{"compound": "O25PTa9", "space_group": "#82", "method": "r2SCAN", "B/G": 2.24, "compressional wave velocity [km s⁻¹]": 6.57, "shear wave velocity [km s⁻¹]": 3.48, "average sound velocity [km s⁻¹]": 3.89, "θD [K]": 488, "theoretical minimum κL [W/(m·K)]": 1.3}
{"compound": "Pb3HgBr6", "space_group": "P21/m", "method": "r2SCAN+rVV10", "average atomic basin volume of lead from Bader analysis [Å3]": 24.7, "average atomic basin volume of mercury from Bader analysis [Å3]": 35.5, "average atomic basin volume of bromine from Bader analysis [Å3]": 35.7}
{"compound": "Br4I2Rb2Se", "space_group": "#87", "method": "r2SCAN+rVV10 shifted to the HSE06 gap", "n∞": 2.45, "optical dielectric constant": 6.01, "optical constant n at 589 nm": 3.01, "birefringence in the long-wavelength limit": 0.329, "Δn(589 nm)": 0.853, "direct-transition absorption onset at α = 1 × 10⁴ cm⁻¹ [eV]": 2.22}
{"compound": "AgPd8V2", "space_group": "#12", "method": "r2SCAN", "μ_V [μ_B]": 1.57}
{"compound": "TaW", "space_group": "#74", "method": "r2SCAN", "N(EF) including spin-orbit coupling [per eV per atom]": 0.68, "cohesive energy including spin-orbit coupling [eV/atom]": 7.66}
{"compound": "CaO5V2", "space_group": "#63", "method": "r2SCAN+U", "E_hull [meV per atom]": 67, "mass density [g/cc]": 3.20}
{"compound": "In2GaTiBr6", "space_group": "P-1", "method": "r2SCAN+U+rVV10", "Ti–Br nearest-neighbor distance [Å]": 2.56, "Ga–Br nearest-neighbor distance [Å]": 3.03, "In–Br nearest-neighbor distance [Å]": 3.24}
{"compound": "In3Mg4Rh", "space_group": "#123", "method": "r2SCAN", "spectral extent of optical hyperbolicity [eV]": 0.00, "absorptive part ε2 of the interband dielectric function averaged from 800 to 2500 nm": 41}
{"compound": "CrPSSe3", "space_group": "#12", "method": "r2SCAN+rVV10", "elastic stiffness C11 [GPa]": 117, "elastic stiffness C12 [GPa]": 32.4, "elastic stiffness C13 [GPa]": 14.3, "elastic stiffness C22 [GPa]": 74.4, "elastic stiffness C23 [GPa]": 9.9, "elastic stiffness C33 [GPa]": 29.6}
{"compound": "Ba5O2Sb2", "space_group": "#123", "system": "Mössbauer signal from 121Sb nuclei", "method": "r2SCAN+rVV10", "average isomer shift relative to InSb [mm/s]": 1.27}
{"compound": "C5H10N2O", "space_group": "Cc", "method": "r2SCAN+rVV10", "H–O nearest-neighbor distance [Å]": 0.99, "H–N nearest-neighbor distance [Å]": 1.03, "C–H nearest-neighbor distance [Å]": 1.08, "C–N nearest-neighbor distance [Å]": 1.33, "closest C–C contact distance [Å]": 1.37}
{"compound": "Ac2K2O10Ti3", "space_group": "#139", "method": "r2SCAN", "compression modulus [GPa]": 115}
{"compound": "AmK3O6Sr2", "space_group": "#12", "method": "r2SCAN", "hole effective mass mh* at 9° from [100] [m_e]": 6.3, "hole effective mass along b [m_e]": 7.4, "hole mass 9° off the ab-plane normal [m_e]": 13}
{"compound": "CuMgZn4", "space_group": "#51", "method": "r2SCAN", "spectral extent of optical hyperbolicity [eV]": 0.00, "absorptive part ε2 of the interband dielectric function averaged from 800 to 2500 nm": 46}
{"compound": "As4Ni3PdTi3", "space_group": "#6", "method": "HSE06", "calculated bandgap [eV]": 0.0}
{"compound": "C13H15NO4S", "space_group": "#4", "method": "r2SCAN+rVV10 shifted to the HSE06 gap", "n∞": 1.73, "optical dielectric constant": 2.99, "optical constant n at 589 nm": 1.77, "birefringence in the long-wavelength limit": 0.098, "Δn(589 nm)": 0.110, "V-number": 27}